Computed values

CaCo2As2 in P4/nmm, (100) surface, 6.1 Å thick layer by PBEsol+DMFT -> largest local d moment surviving at long times in the paramagnet 0.456 μB, max. instantaneous d moment 1.459 μB, quasi-particle mass in units of the bare band mass 1.585
YMn6Ge6 in P6/mmm, As_Ge defect (site 2 of 3), 5.56% As substitution by PBEsol+DMFT -> largest local d moment surviving at long times in the paramagnet 2.056 μB, max. instantaneous d moment 2.704 μB
CrSeBr in Pmmn, atomically thin sheet, 2-layer stack by PBEsol+DMFT -> largest local d moment surviving at long times in the paramagnet 3.289 μB, max. instantaneous d moment 3.479 μB
VMn2As in Fm-3m, (110) surface, 16.0 Å thick layer by PBEsol+DMFT -> largest local d moment surviving at long times in the paramagnet 1.179 μB, max. instantaneous d moment 2.300 μB, quasi-particle mass in units of the bare band mass 1.831
antiperovskite Ni3InN by PBEsol+DMFT -> largest local d moment surviving at long times in the paramagnet 0.028 μB, max. instantaneous d moment 1.016 μB
SrAgCrSe3 in P21/m, Pt_Ag defect, 1/4 substitution by PBEsol+DMFT -> largest local d moment surviving at long times in the paramagnet 3.289 μB, max. instantaneous d moment 3.485 μB
Nb2PdS4 in P-1 by PBEsol+DMFT -> largest local d moment surviving at long times in the paramagnet 0.141 μB, max. instantaneous d moment 1.668 μB, quasi-particle mass in units of the bare band mass 1.151
HfNbSnS6 in P312, atomically thin sheet, 1L nanosheet by PBEsol+DMFT -> largest local d moment surviving at long times in the paramagnet 0.158 μB, max. instantaneous d moment 1.649 μB, quasi-particle mass in units of the bare band mass 1.096
MnCo2Al3 in P4/mmm, (110) surface, 4.0 Å thick layer by PBEsol+DMFT -> largest local d moment surviving at long times in the paramagnet 3.091 μB, max. instantaneous d moment 3.332 μB
YFeAl4 in Pmma, (001) surface, 6.7 Å thick layer by PBEsol+DMFT -> largest local d moment surviving at long times in the paramagnet 0.610 μB, max. instantaneous d moment 1.769 μB, quasi-particle mass in units of the bare band mass 1.329
MoN in P63/mmc, Sr_Mo defect (site 1 of 2), 1/16 substitution by PBEsol+DMFT -> largest local d moment surviving at long times in the paramagnet 0.171 μB, max. instantaneous d moment 1.671 μB
Mg2TiIn3S8 in R-3m, neutral Mg vacancy, 28-atom cell by PBEsol+DMFT -> largest local d moment surviving at long times in the paramagnet 0.047 μB, max. instantaneous d moment 1.368 μB
FeRhCo2 in I-4m2, (100) surface, 7.2 Å thick layer by PBEsol+DMFT -> largest local d moment surviving at long times in the paramagnet 2.745 μB, max. instantaneous d moment 2.912 μB
Fe3S4 in P63/m by PBEsol+DMFT -> largest local d moment surviving at long times in the paramagnet 2.116 μB, max. instantaneous d moment 2.567 μB
NbMn in Pm-3m by PBEsol+DMFT -> largest local d moment surviving at long times in the paramagnet 0.133 μB, max. instantaneous d moment 1.851 μB, quasi-particle mass in units of the bare band mass 1.257
Hf5Mn4Ru in P4/mmm by PBEsol+DMFT -> largest local d moment surviving at long times in the paramagnet 1.555 μB, max. instantaneous d moment 2.455 μB, quasi-particle mass in units of the bare band mass 2.268
TiPtAu, (001) thin film, film thickness ~8 Å, plane indexed on the ordered lattice by PBEsol+DMFT -> largest local d moment surviving at long times in the paramagnet 0.195 μB, max. instantaneous d moment 1.586 μB, quasi-particle mass in units of the bare band mass 1.148
GeCr2VSe4S2 in P1 by PBEsol+DMFT -> largest local d moment surviving at long times in the paramagnet 3.094 μB, max. instantaneous d moment 3.345 μB
MnGa2O4 in C2/m by PBEsol+DMFT (remark: not the ground state) -> largest local d moment surviving at long times in the paramagnet 4.850 μB, max. instantaneous d moment 4.865 μB
Heusler MnFe2Al, Pt_Al defect, 12.5% Pt substitution by PBEsol+DMFT (remark: not the ground state) -> largest local d moment surviving at long times in the paramagnet 2.431 μB, max. instantaneous d moment 2.865 μB
YMo2Si2C in P4/mmm by PBEsol+DMFT -> largest local d moment surviving at long times in the paramagnet 0.109 μB, max. instantaneous d moment 1.715 μB
Co5Pt4 in I4/mmm by PBEsol+DMFT -> largest local d moment surviving at long times in the paramagnet 1.260 μB, max. instantaneous d moment 1.795 μB, quasi-particle mass in units of the bare band mass 2.814
TiCrCo2 in P4/mmm, Cr_Ti⁰ defect, 32 atoms/cell by PBEsol+DMFT -> largest local d moment surviving at long times in the paramagnet 3.074 μB, max. instantaneous d moment 3.434 μB
CoPtNi2 in P4/mmm by PBEsol+DMFT -> largest local d moment surviving at long times in the paramagnet 1.474 μB, max. instantaneous d moment 1.848 μB